DFT results

r2SCAN meta-GGA run on BaN2S2Sr4 (C2/m, No. 12) (remark: without LO-TO splitting) finished: top zone-centre optical mode = 381 cm-1
PET-OMat-S (machine-learned potential) run on Mo2TaW5 (I4/mmm, No. 139) finished: arithmetic mean of the Voigt and Reuss shear moduli = 116.8 GPa, modulus of elasticity (Hill average) = 306.3 GPa, elastic stiffness coefficient c11 = 458.2 GPa, elastic stiffness coefficient c12 = 178.4 GPa, elastic stiffness coefficient c13 = 175.9 GPa, elastic stiffness coefficient c33 = 459.2 GPa
MGGAC run on ordered BeSe0.4Te0.6 (I-4m2, No. 119) finished: calculated VBM–CBM gap = 2.9 eV
PET-OMat-S (machine-learned potential) run on NiAs-type IrSn (remark: without LO-TO splitting) finished: top zone-centre optical mode = 169 cm-1
PET-OMAD-S+D3(BJ) (machine-learned potential) run on InGaAlAs3 (Cm) finished: Debye temperature from elastic wave velocities = 284.4 K
PET-MAD-S 1.6 (machine-learned potential) run on Hf2Si (I4/mcm, No. 140), uniaxially strained by -2% along [110] finished: average volume per atom = 18 A^3/atom
HISS run on C2MoSi2Ti3 (Pmm2, No. 25) finished: calculated VBM–CBM gap = 0.0 eV
DFT (PBEsol) run on Al3Co2 (I4/mmm, No. 139) finished: average volume per atom = 12 A^3/atom
DFT-LDA run on SrCoZn6 (P4/mmm) finished: density of states within about 0.2 eV of the Fermi energy = 0.685 states/eV per atom, maximum site-projected spin moment = 0.001 μ_B
HSE06 hybrid DFT run on NTi3 (P6_322, No. 182) finished: lowest zone-center optical phonon frequency (negative if imaginary) = 150.8 cm-1
HISS run on Cu2GaMg (P4/mmm, No. 123), sheared by +1.2% between the [100] and [001] axes finished: calculated VBM–CBM gap = 0.0 eV
r²SCAN+D3(BJ) run on BiGa3Se6 (Pm, No. 6) finished: average volume per atom = 26 A^3/atom
Stillinger-Weber (force field) run on ordered CdS0.5Se0.25Te0.25 (P-4m2, No. 115) finished: incompressibility = 53 GPa
r2SCAN meta-GGA run on YScAu2Ge2 (P3m1) finished: lattice constant a = 4.374 Å, unit-cell edge length c = 7.157 Å, mass density = 9.425 g cm⁻³, mean nearest-neighbor separation = 2.705 Å, minimum distance from Sc to its nearest neighbors = 2.862 Å, maximum distance from Sc to its first-shell neighbors = 3.586 Å
r2SCAN meta-GGA run on full-Heusler Co2GaTi finished: density of states within about 0.2 eV of the Fermi energy = 0.338 states/eV per atom, mean magnitude of the group velocity on the Fermi surface = 3.947 10⁵ m/s, spin polarisation of the electronic states near the Fermi level = 77.68 %, maximum site-projected spin moment = 0.813 μ_B
SCAN run on GaIn2Sb3 (P3m1) (remark: doubtful: it includes the strain energy of another functional's geometry) finished: formation energy per atom = -0.2 eV per atom
PBEsol+DMFT run on AsV3 (Pm-3n, No. 223), in the V3P lattice finished: largest paramagnetic-state d-shell local moment at long times = 0.114 μ_B, largest instantaneous d-shell moment m_inst = 1.833 μ_B, quasiparticle mass enhancement 1/Z = 1.232
HSE06 hybrid DFT run on LaO4Y (P1, No. 1), +4.5% biaxial strain in (010), no Poisson relaxation finished: calculated VBM–CBM gap = 4.3 eV
rev-vdW-DF2 run on As4In4SZn (R3m, No. 160) finished: formation energy per atom = -0.3 eV per atom
r2SCAN meta-GGA run on Ag2AuIn (Pmmm, No. 47) finished: formation energy per atom = -0.1 eV per atom
r2SCAN meta-GGA run on Hf2InC (R3m) finished: lowest zone-center optical phonon frequency (negative if imaginary) = 76.13 cm-1
DFT (PBEsol) run on CdCu2GeSe2Te2 (C2, No. 5) finished: arithmetic mean of the Voigt and Reuss shear moduli = 22.58 GPa, modulus of elasticity (Hill average) = 60.08 GPa, Poisson's ratio νH in the Hill approximation = 0.331, isotropic aggregate VP = 3.862 km s⁻¹, aggregate shear-wave velocity VS = 1.943 km s⁻¹, Debye temperature from elastic wave velocities = 221.3 K
MACE-MPA-0 (machine-learned potential) run on VTiTaO6 (P42nm) finished: lowest zone-center optical phonon frequency (negative if imaginary) = 31.56 cm-1
PET-MAD-S 1.6 (machine-learned potential) run on SiSn2Ti6 (P-62m, No. 189) finished: arithmetic mean of the Voigt and Reuss shear moduli = 46.25 GPa, modulus of elasticity (Hill average) = 121.7 GPa, elastic stiffness coefficient c11 = 183.3 GPa, elastic stiffness coefficient c12 = 76.25 GPa, elastic stiffness coefficient c13 = 96.40 GPa, elastic stiffness coefficient c33 = 113.0 GPa